Simulation summary

Calculations on Ti<sub>4</sub>Zr in I4/m with DFT (r2SCAN) yield a ρ(300 K) of 79.6 μΩ-cm.

With DFT-PBEsol, we obtain for Hf<sub>3</sub>Ni in P4/mmm a ρ(300 K) of 40.2 μΩ-cm.

With DFT (r2SCAN), we obtain for YTi<sub>2</sub>Rh<sub>3</sub> in P4/mmm a ρ(300 K) of 49.0 μΩ-cm.

Calculations on TaNbAsP in Imm2 with DFT-PBEsol (remark: doubtful) yield a ρ(300 K) of 23.1 μΩ-cm.

Calculations on RhPtZnIn in Pmmm with DFT-PBEsol yield a ρ(300 K) of 7.1 μΩ-cm.

Calculations on Ru<sub>2</sub>Pt in R32 with DFT (r2SCAN) yield a ρ(300 K) of 23.9 μΩ-cm.

With DFT-PBEsol, we obtain for Rh<sub>3</sub>IrAl<sub>4</sub> in P4/mmm a ρ(300 K) of 5.0 μΩ-cm.

With DFT-PBEsol, we obtain for ZrTi<sub>2</sub>Ag in P4/mmm a ρ(300 K) of 39.2 μΩ-cm.

With DFT-PBEsol, we obtain for Ru<sub>2</sub>SiP in P4/mmm a ρ(300 K) of 20.1 μΩ-cm.

Calculations on TiTa3V2N6 in R32 with DFT-PBEsol yield a ρ(300 K) of 32.1 μΩ-cm.

Calculations on VZrCN in P4/nmm (on the lattice of VTiCN) with DFT-PBEsol (remark: doubtful) yield a ρ(300 K) of 46.2 μΩ-cm.

With DFT (r2SCAN), we obtain for TiV<sub>2</sub>WN<sub>4</sub> in P3m1 (remark: doubtful) a ρ(300 K) of 44.6 μΩ-cm.

With DFT-PBEsol, we obtain for Hf<sub>2</sub>MoAu in Fm-3m (remark: doubtful: two programs disagree under PBEsol) a ρ(300 K) of 18.5 μΩ-cm.

Calculations on LaScPtSi<sub>2</sub> in I-4m2 with DFT (r2SCAN) yield a ρ(300 K) of 33.0 μΩ-cm.

With DFT (r2SCAN), we obtain for LaPtSiN in P4/nmm a ρ(300 K) of 37.5 μΩ-cm.

Calculations on YTiPt in P4/nmm with DFT-PBEsol yield a ρ(300 K) of 42.4 μΩ-cm.

With DFT-PBEsol, we obtain for WMo<sub>2</sub> in Cmcm a ρ(300 K) of 5.7 μΩ-cm.

With DFT-PBEsol, we obtain for YScCTe in P63mc a ρ(300 K) of 59.3 μΩ-cm.

With DFT-PBEsol, we obtain for TiRu2AgAl2 in Cmmm a ρ(300 K) of 20.0 μΩ-cm.

With DFT (r2SCAN), we obtain for SrYAu2Ga2 in P-3m1 a ρ(300 K) of 29.0 μΩ-cm.

Calculations on Zr<sub>6</sub>GaSb in Pm-3 (on the lattice of Ta6GaSb) with DFT-PBEsol yield a ρ(300 K) of 58.1 μΩ-cm.

Calculations on HfPtPd<sub>2</sub> in P4/mmm with DFT-PBEsol yield a ρ(300 K) of 10.4 μΩ-cm.

Calculations on IrCu2Zn in I4/mmm (on the lattice of IrRh2Zn) with DFT (r2SCAN) yield a ρ(300 K) of 15.4 μΩ-cm.

Calculations on CaCuAl<sub>6</sub> in P4/mmm with DFT (r2SCAN) yield a ρ(300 K) of 11.8 μΩ-cm.

With DFT (r2SCAN), we obtain for VWMo<sub>2</sub>Si<sub>8</sub> in P4/mmm a ρ(300 K) of 25.4 μΩ-cm.

Calculations on V<sub>3</sub>Ag<sub>4</sub> in P6/mmm with DFT (r2SCAN) yield a ρ(300 K) of 54.8 μΩ-cm.

Calculations on WTa in Fd-3m (on the lattice of WMo) with DFT-PBEsol yield a ρ(300 K) of 4.8 μΩ-cm.

Calculations on La2YSn in P4/mmm with DFT-PBEsol yield a ρ(300 K) of 77.8 μΩ-cm.

With DFT-PBEsol, we obtain for Sc<sub>3</sub>LiIn<sub>3</sub>Si<sub>2</sub> in P-62m a ρ(300 K) of 37.7 μΩ-cm.

With DFT (r2SCAN), we obtain for Ti<sub>4</sub>IrAu in P4/mmm a ρ(300 K) of 48.3 μΩ-cm.

Calculations on Ba3La in Fm-3m with DFT (r2SCAN) yield a ρ(300 K) of 51.0 μΩ-cm.

With DFT-PBEsol, we obtain for Sc<sub>2</sub>NiAl<sub>8</sub> in P4/mmm a ρ(300 K) of 10.0 μΩ-cm.